{"formula": "C", "sg": "Fd-3m", "case": "Mo on C's site, charge 0, spin 1, about Td symmetry, nucleus: C with 4 C at 1.52 to 1.55 Å, 3.93 Å from the atom with the most spin, mean of 12 alike", "xc": "r²SCAN on HSE06 geometries", "remark": "in a test radical the isotropic part was over 25% off the all-electron value", "isotropic ¹³C hyperfine coupling constant [MHz]": 1.50, "anisotropic ¹³C HFC A_aniso (A∥ = A_iso + 2A_aniso) [MHz]": 0.46}
{"formula": "3C-SiC", "sg": "F-43m", "case": "P on Si's site next to interstitial H, 3C polytype, charge +1, spin 1/2, about C3v symmetry, nucleus: C with 4 Si at 1.87 to 1.90 Å, 3.56 Å from the atom with the most spin, mean of 3 alike", "xc": "PBEsol on HSE06 geometries", "remark": "this charge is never the stable one", "isotropic ¹³C hyperfine coupling constant [MHz]": 11.5, "anisotropic ¹³C HFC A_aniso (A∥ = A_iso + 2A_aniso) [MHz]": 0.18, "integrated spin magnetization in the atom's Voronoi volume [electrons]": 0.002}